- HgLiMgPd(110) (space group #216), 4.6 Å film: PBE work function 3.71 eV
- Br5Cl5CsRbSn4 (space group #1): PBE energy of formation -1.24 eV/atom